body-centered cubic W, Mo_W, 1/32 substitution | WC | N(E) within ~0.4 eV of E_F: 0.481 states/eV per atom
Sn2SSe3 (space group Cm), sheet, 3 layers | LDA (remark: doubtful) | E_vac − E_VBM: 6.11 eV
AlSb (space group I-4m2, #119), (100)-oriented surface, t_film = 21.7 Å | PBE (remark: doubtful: it includes the strain energy of another functional's geometry) | surface energy γ: 0.38 J/m2
ordered GeS0.5Se0.5 (space group Cm, #8), (010)-oriented surface, t_film = 7.7 Å | LDA | electron affinity (EA): 4.49 eV
loellingite FeAs2, (100)-oriented surface, t_film = 13.1 Å | PBEsol | E_vac − E_F: 4.75 eV
ZrMoS4 (space group Cm) | GFN1-xTB (tight binding) (remark: doubtful: it relaxed to a cell whose proportions differ from the given one's by over 8%) | mean atomic volume: 19.3 A^3/atom
ordered Mg0.5Cd0.5S (space group P3m1, #156), (11-20)-oriented surface, t_film = 4.1 Å | PBEsol | electron affinity (EA): 3.54 eV
PbAg3 (space group Fm-3m, #225) | LDA | calculated VBM–CBM gap: 0.00 eV
AlBP2 (space group Cm, #8) | PBE | calculated VBM–CBM gap: 1.23 eV
zinc blende Si0.5Ge0.5 (space group F-43m, #216), (110)-oriented surface, H-terminated 7.9 Å slab | PBE0@PBE | E_vac − E_VBM: 5.26 eV
In2ZrN3 (space group Immm, #71) | PBE | mass density: 7.425 g cm⁻³ | mean nearest-neighbour distance: 2.315 angstrom | lattice parameter along the a axis: 3.362 angstrom | lattice parameter b: 4.700 angstrom | unit cell dimension c: 10.27 angstrom | mean interatomic distance between zirconium and its 6 nearest neighbouring atoms: 2.300 angstrom
PtTe (space group R-3m), neutral Te vacancy, 28-atom cell, Pt-rich | r2SCAN+rVV10 | formation enthalpy: 1.68 eV